Computed values

Compound  Space group  System  Theory  Remark  Result
α-Al2O3  R-3c  Zr on Al's site, in its lowest form at each charge  DD-r2SCAN  the supercell may bias an open shell's anisotropy; not checked against measurements  P_min (q = 0), lowest principal value of the elastic dipole tensor P_ij (P > 0 for expansion) 16.3 eV; P_2 (q = 0), elastic dipole tensor eigenvalue with P_1 ≤ P_2 ≤ P_3 (positive for expansion) 22.5 eV; highest principal component of the elastic dipole tensor, P_max (charge state 0, positive for expansion of the host) 24.0 eV
an O vacancy holding one H in amorphous In-Ga-Zn oxide (In:Ga:Zn = 1:1:2)  -  mean over 6 sites with 1 In + 1 Ga + 2 Zn around the site, Fermi level at the conduction band minimum, against ½O2 and ½H2  HSE06  a learned potential made the glass; not checked against measurements  formation energy at charge +1 3.29 eV
Pca2_1 HfO2 (101) slab in vacuum (8 cation layers)  -  P_s along c, 1 × (Cl⁻ on the + face, H⁺ on the − face) adsorbed per cell of area 36 Å²  r2SCAN+rVV10  not checked against measurements  cation interlayer distance d_7,8, counted from the positive polar face 1.614 Å
clean W(110) surface  -  reaction HfCl4 → HfCl3* + Cl* at a full inhibitor layer of tris(dimethylamino)(methyl)silane (bound by SiMe(NMe2)3 → SiC5H15N2* + C2H6N*; 1.3 per nm²), 1.48 nm² supercell  r2SCAN+rVV10  not checked against measurements; a higher saddle may lie on the way; from a constrained structure, not a true saddle; the inhibitors move aside, over an unknown barrier; the top may be a constrained point on the way into the layer  apparent barrier (transition state vs. separated reactants) 0.12 eV; reaction barrier from the adsorbed state 0.59 eV; ΔE_TS = E_TS(with inhibitor) − E_TS(without inhibitor), best site on each surface 3.14 eV